Calculated properties

* a-In-Zn-O (cation ratio In:Zn = 5:1), O atom (bonded to 2 In and 2 Zn; 1.84 Å from the defect) at an O vacancy holding two H (charge +2; as one H on metal and a hydroxyl; the missing O was bonded to 2 In and 1 Zn; nearest metals Zn at 1.8 Å, In at 2.2 Å, In at 2.5 Å, In at 3.4 Å and In at 3.4 Å): LAK on r2SCAN geometries (remark: such values missed their lab check; a learned potential made the glass) NQCC C_Q for ¹⁷O 2.98 MHz
* GeTe (germanium(II) telluride) [R3m], brittle cleavage parallel to the (0001) crystallographic plane, polar rhombohedral structure, cut between atomic planes 2.24 Å apart, with Ge outermost on one side and Te on the other: r²SCAN (remark: on a k-mesh that may miss the band edges) calculated E_g with the two halves rigidly pulled apart by 0.15 Å 0.74 eV, calculated E_g with the two halves rigidly pulled apart by 0.3 Å 0.72 eV, calculated E_g with the two halves rigidly pulled apart by 0.45 Å 0.69 eV, calculated E_g with the two halves rigidly pulled apart by 0.6 Å 0.65 eV, calculated E_g with the two halves rigidly pulled apart by 0.66 Å 0.63 eV, calculated E_g with the two halves rigidly pulled apart by 0.8 Å 0.59 eV
* ordered Hf0.5Zr0.5O2 [Pc], Al–La defect pair (Al_Zr–La_Zr), polar orthorhombic phase, Hf and Zr in alternate (001) planes, charge -1, spin 1/2, about C1 symmetry, nucleus: Hf with 7 O at 2.05 to 2.21 Å, 2.21 Å from the atom with the most spin: r2SCAN on HSE06 geometries (remark: this charge is never the stable one; the isotropic part lacks core polarization) A_iso(¹⁷⁷Hf) -21.3 MHz, ¹⁷⁷Hf anisotropic hyperfine parameter b (A∥ = a + 2b) -0.64 MHz
* Si dangling bond (backed by three C) with As in place of the Si near the interface of nitrided SiO2 on the polar faces of 4H-SiC, 0.7 Å into the 4H-SiC from interface 1 (4H-SiC Si face (0001), SiO2 nitrided): HSE06 (remark: one site in one model; one charge is only metastable; this method missed its lab check) trap energy E_T − E_V for the +2/+1 transition, with E_V of 4H-SiC -0.50 eV
* zinc-blende carborundum, C–vacancy defect pair (C_Si–v_Si), 3C polytype, charge -1, spin 3/2, about Cs symmetry, nucleus: C with 1 C at 1.67 Å and 3 Si at 1.91 to 1.93 Å, 2.55 Å from the atom with the most spin: DD-PBE0 on HSE06 geometries ¹³C Fermi contact term a 15.6 MHz, dipolar ¹³C hyperfine coupling constant T (A∥ = a_iso + 2T) 1.63 MHz, ∫(ρ↑ − ρ↓) dV over the atom's Voronoi cell 0.046 electrons
* SiH3SiH2* on hfac-precovered Ru(0001) (1.3 hfac/nm²), 1.59 nm² cell, hfac: hexafluoroacetylacetonate: rev-vdW-DF2 (remark: this method missed its lab check on clean surfaces; a bond is so stretched that an adsorbate may be little more than its pieces; an adsorbed state may be short-lived) formation energy relative to SiH4(g) and H2(g) -4.70 eV
* Os2Al3 [I4/mmm], free-standing 0.36 nm thick (101) film, 6 atomic layers, both faces Al-terminated and cut 0.59 Å above the next Al layer: r²SCAN relaxed interlayer spacing d_1,2 (layers numbered from the top) 0.282 Å, relaxed interlayer spacing d_2,3 (layers numbered from the top) 1.184 Å, relaxed interlayer distance between layers 3 and 4 from the top (negative because their order is reversed) -0.422 Å
* SiO2(101) (α-cristobalite, 4.9 single silanols/nm²), band of the skeletal bend at CH bonded to two C and Ir (mixed with the skeletal bend at Ir bonded to four C and O; the 3rd highest in wavenumber of 4 such; one mode per cell) at the reacting site after the step O-H* + Ir(MeCp)(chd) → O-Ir(chd)* + MeCpH (chd = 1,3-cyclohexadiene), 1.6 nm² surface cell: r2SCAN+rVV10 (remark: the product may have lower forms) relative contribution of the named vibration to the band 53 %